Simulation summary

compound & case & method & remark & result \\
\hline
bare α-Al$_2$O$_3$ (0001) substrate & F atom (bonded to S, and to Al of the surface) of intact adsorbed SF4, coverage 0.73 per nm² & HSE06 ΔSCF on r2SCAN+rVV10 geometries & its lab check passed, but had no case like this; partly dissociated, with a bond stretched by over 18%; at best metastable, as a reacted form is lower; less sure, as electrons probably drifted into a level that the hole pulls down & BE(F 1s) relative to E$_{vac}$ of the surface prior to adsorption (single-line experimental calibration) 692.79 eV \\
SiO$_2$ on the (0001) and (000-1) surfaces of 4H-SiC & Si dangling bond (backed by three C) with Sb in place of the Si (charge 0; 0.3 Å into the 4H-SiC from the interface at the Si face (0001) of 4H-SiC; nearest its centre are Sb at 0.0 Å, C at 2.1 Å and C at 2.2 Å) in a stack & PBEsol on HSE06 geometries & atoms' shifts narrowly missed their lab check; one small model of the interface & defect-induced C 1s BE shift in the initial-state approximation (one atom, 2.1 Å from the defect center) 0.07 eV; defect-induced initial-state C 1s binding-energy shift averaged over 2 atoms 2.2 Å from the defect center 0.08 eV; defect-induced initial-state O 1s binding-energy shift averaged over 3 atoms 3.0 Å from the defect center 0.10 eV; defect-induced initial-state Si 2p binding-energy shift averaged over 4 atoms 3.1 Å from the defect center -0.04 eV; defect-induced O 1s BE shift in the initial-state approximation (one atom, 3.3 Å from the defect center) 0.04 eV; defect-induced initial-state Si 2p binding-energy shift averaged over 2 atoms 3.3 Å from the defect center -0.08 eV \\
amorphous In-Ga-Zn oxide (In:Ga:Zn = 1:3:2) & Ga atom (neighbours O at 1.89, 1.95, 2.01 and 2.14 Å; H at 1.58 Å; nearest metal Ga at 2.81 Å; 1.58 Å from the defect) at an O vacancy with one H 3.6 Å away (charge -1; as H on metal; the missing O was bonded to 1 Ga and 3 Zn; the metals nearest to the vacant site are Zn at 1.2 Å, Ga at 1.6 Å, Zn at 2.4 Å, Ga at 3.0 Å and Ga at 3.5 Å) & HSE06 ΔSCF on r2SCAN geometries & not checked against measurements; a learned potential made the glass; metals trap two of the electrons, and in HSE06 such forms are almost never as stable as charge +1; without the cell's charged background, about 0.2 eV higher per unit of positive charge & Ga 2p binding energy relative to the average for gallium in the defect-free film -0.07 eV \\
4H-carborundum & $\mathrm{Ti_{Si}}$–$\mathrm{Si_{C}}$, 4H polytype, charge -1, spin 1/2, on the quasi-cubic site of C and the quasi-cubic site of Si, about Cs symmetry, nucleus: C with 4 Si at 1.87 to 1.89 Å, 3.99 Å from the atom with the most spin, mean of 2 alike & r2SCAN on HSE06 geometries & a mean over unlike nuclei or directions & Voronoi spin population of the atom 0.014 electrons \\